With vdW-DF2, we obtain for HCHO on bare CoSi₂(111) terminated by a Si-Co-Si trilayer (molecular adsorption, coverage 0.91 nm⁻²) a shortest adsorbate–surface O–Si distance of 1.76 angstrom.
With rev-vdW-DF2, we obtain for SiI2OCH3 adsorbed on Si-terminated NbSi2(10-12) (remark: some starts fell apart, so it may be short-lived) a shortest O-Si distance (adsorbate O, surface Si) of 1.89 angstrom, a shortest Si-Nb distance (adsorbate Si, surface Nb) of 2.54 angstrom, a minimum Si-Si bond length between adsorbate and surface of 2.79 angstrom, a shortest I-Nb distance (adsorbate I, surface Nb) of 3.17 angstrom, a length of the C–H bond in the adsorbed state of 1.10 angstrom and a length of the C–O bond in the adsorbed state of 1.46 angstrom.
With rev-vdW-DF2, we obtain for O₂ adsorbed on the Si-terminated Mo₅Si₃(110) surface (remark: some starts fell apart, so it may be short-lived) a shortest O-Si distance (adsorbate O, surface Si) of 1.71 angstrom and a length of the O–O bond in the adsorbed state of 1.52 angstrom.
With rev-vdW-DF2, we obtain for H₂O* on Si-terminated tetragonal MoSi₂(112) with O* preadsorbed at 7.3 nm⁻² (surface cell area 1.24 nm²) (remark: the surface itself rearranges; the layer rearranges into a lower form than its reference; the layer has a lower arrangement that the search missed; may include a further rebuilding of the surface) a shortest O-Si distance (adsorbate O, surface Si) of 1.91 angstrom and a longest O-H bond length in the adsorbate of 1.06 angstrom.
With rev-vdW-DF2, we obtain for CH₃OH(ads) on IrSi(011) (b < a < c setting) with outermost Si layer a shortest O-Si distance (adsorbate O, surface Si) of 1.93 angstrom, a longest C-H bond length in the adsorbate of 1.10 angstrom, a length of the C–O bond in the adsorbed state of 1.47 angstrom and a length of the O–H bond in the adsorbed state of 0.99 angstrom.
Calculations on SiMe3(OMe) adsorbed on bare NiSi(010), in the setting Pnma, whose b is the shortest axis (molecular adsorption, coverage 0.89 nm⁻²) with rev-vdW-DF2 (remark: may include a relaxation of the slab itself; the thin slab distorts; the surface is metastable, as it has a lower form) yield a shortest adsorbate–surface O–Si distance of 1.94 angstrom.
Calculations on SiO adsorption on Si-terminated MnP-type RhSi(011), axes ordered b < a < c with rev-vdW-DF2 yield a shortest O-Si distance (adsorbate O, surface Si) of 1.72 angstrom, a shortest Si-Rh distance (adsorbate Si, surface Rh) of 2.38 angstrom, a minimum Si-Si bond length between adsorbate and surface of 2.63 angstrom and a length of the O–Si bond in the adsorbed state of 1.68 angstrom.
With rev-vdW-DF2, we obtain for O adatom on Mo(321) precovered with 16.2 Si atoms per nm² (surface cell area 1.11 nm²) a shortest O-Si distance (adsorbate O, surface Si) of 1.69 angstrom.